r2SCAN gives L12 trititanium aluminide in #221 (partner: Zn(0001), face: (1 1 1)) a work of adhesion W_ad on Zn(0001) (r2SCAN) of 2.21 J/m^2, an adhesion-to-cohesion ratio for contact with zinc (0001) at the r²SCAN level of 2.84 and a r2SCAN interface energy with Zn(0001) of 0.26 J/m^2.
r2SCAN gives Fe₃Mn₂Ge in #194 (partner: Zn(0001), face: (0 0 1)) a work of adhesion W_ad on Zn(0001) (r2SCAN) of 2.88 J/m^2.
r2SCAN predicts that Ti3Si in P42/n (partner: Zn(0001)) has a work of adhesion W_ad on Zn(0001) (r2SCAN) of 2.92 J/m^2.